Computed values

a-Al₃NO₃, Cu interstitial defect (Cuᵢ), mean over sites, Fermi level at the valence band's top, against fcc Cu
functional: r²SCAN
remark: the same calculation in HSE06 failed its lab check in oxides; a learned potential made the glass
formation energy of the +2 charge state: -0.22 eV
formation energy of the +1 charge state: 0.02 eV
formation energy of the 0 charge state: 3.17 eV
formation energy of the -1 charge state: 5.99 eV

MnNi2Cu in P4/mmm
functional: r²SCAN + spin-orbit coupling
orbital moment per Mn atom (M ∥ c): 0.016 Bohr magnetons
Mn orbital moment for magnetization along the a axis: 0.013 Bohr magnetons

CuHgInTe₃ (copper mercury indium telluride) in Cm, monoclinic
functional: GW (G0W0@HSE06)
theoretical band gap: 0.68 eV

intermetallic TiFe₄Zn in F4̄3m, cubic
functional: r²SCAN
d ln μ/d ln V of the magnetic moment μ: 1.70
hydrostatic bulk modulus: 105 GPa

intermetallic Pd₂Cu₂Ag₂Au in C2/m, monoclinic
functional: r²SCAN
asymmetry parameter of the electric field gradient at Pd: 0.01

Cr₂VTe₄ (chromium vanadium telluride) in C2/m, monoclinic
functional: r²SCAN + spin-orbit coupling
magnetocrystalline anisotropy constant: 0.73 MJ/m³
magneto-crystalline anisotropy energy E_MCA: 0.27 meV per magnetic atom
μ₀H_K: 3.1 T
κ (magnetic hardness): 1.60
theoretical (BH)_max: 71 kJ/m³

intermetallic PdAgAu₂Sn₆ in P2₁/c, monoclinic, 197Au Mössbauer spectrum
functional: r²SCAN
Mössbauer quadrupole splitting of gold: 1.23 mm/s
zz component of the Au electric-field-gradient tensor in its principal axis system: 11.6 ×10²¹ V/m²
asymmetry parameter of the electric field gradient at Au: 0.16

Ag2ScAlSe4 in Pmn21
functional: r²SCAN+rVV10
root mean square displacement (RMSD) of Al along the crystallographic a axis at 298 K: 0.134 angstrom
rms displacement of Al along the b axis at 298 K: 0.135 angstrom
√⟨u_c²⟩ of Al at 298 K: 0.135 angstrom
root mean square displacement (RMSD) of Se along the crystallographic a axis at 298 K: 0.158 angstrom
rms displacement of Se along the b axis at 298 K: 0.146 angstrom
√⟨u_c²⟩ of Se at 298 K: 0.147 angstrom

HfO₂ (hafnium oxide) in Pca2₁, orthorhombic, Mn substituting for Hf (Mn_Hf)
functional: r²SCAN with HSE06 band edges
remark: further charges may be stable
emission linewidth at 300 K for hole capture by the -2 charge state: 0.68 eV

ZnGe₀.₆₄₃Si₀.₃₅₇As₂ in I4̄2d, tetragonal, disordered solid solution
functional: HSE
theoretical bandgap bowing coefficient b: 0.19 eV

Y₂CrVO₈ (yttrium chromium vanadium oxide) in F222, orthorhombic
functional: r²SCAN+U
single-axis rms displacement u_rms (Y, 298 K): 0.069 angstrom
single-axis rms displacement u_rms (Cr, 298 K): 0.067 angstrom
single-axis rms displacement u_rms (V, 298 K): 0.065 angstrom
single-axis rms displacement u_rms (O, 298 K): 0.095 angstrom

intermetallic BaAuZn₂Al in Imm2, orthorhombic, 197Au Mössbauer spectrum
functional: r²SCAN
Mössbauer quadrupole splitting of gold: 1.58 mm/s
zz component of the Au electric-field-gradient tensor in its principal axis system: 14.7 ×10²¹ V/m²
asymmetry parameter of the electric field gradient at Au: 0.30